Calculated properties

Ba6Cr5VO24 [P21/m]
functional: r2SCAN+U
remark: the magnetic order is undecided
largest local moment: 0.61 μB
μ0M: 0.02 T
energetic preference for ferromagnetism over the lowest-lying alternative ordering: 0.0 meV per magnetic atom

Cu3In [Pm-3m]
functional: DFT-r2SCAN
elastic shear modulus: 35 GPa
Young's modulus E: 96 GPa

CaFeO4 (calcium ferrate(VI)) [I4_1/amd, no. 141]
functional: DFT-r2SCAN
formation energy from the elements: -1.82 eV/atom

Cu3Hf3SbSn3 [R3c, no. 161]
functional: r2SCAN+rVV10
formation energy from the elements: -0.25 eV/atom